DFT results

- clean W(110), HfCl4 adsorbed on a full inhibitor layer of N,N-dimethylaniline (bound by PhNMe2 → C8H10N* + ½ H2; 2.0 per nm²), 1.48 nm² supercell: transition-state theory on rev-vdW-DF2//r2SCAN+rVV10 (remark: not checked against measurements; with estimated vibrations) E_a(molecular desorption, 250 °C) in the Arrhenius rate law 0.80 eV, base-10 logarithm of the rate constant for desorption of the intact molecule in s⁻¹ at 150 °C 8.8, base-10 logarithm of the rate constant for desorption of the intact molecule in s⁻¹ at 250 °C 10.6, base-10 logarithm of the rate constant for desorption of the intact molecule in s⁻¹ at 350 °C 11.9
- amorphous Si3N4 with 4.3 NH2 and 4.3 NH per nm², pinacolborane adsorbed, 1.16 nm² cell: transition-state theory on ωB97M-V//r2SCAN+rVV10 (remark: not checked against measurements; one patch of a glass that a learned potential made; the slab has a lower form) E_a(molecular desorption, 250 °C) in the Arrhenius rate law 0.88 eV, base-10 logarithm of the rate constant for desorption of the intact molecule in s⁻¹ at 150 °C 7.8, base-10 logarithm of the rate constant for desorption of the intact molecule in s⁻¹ at 250 °C 9.9, base-10 logarithm of the rate constant for desorption of the intact molecule in s⁻¹ at 350 °C 11.2, base-10 logarithm of the rate constant for desorption of the intact molecule in s⁻¹ at 450 °C 12.2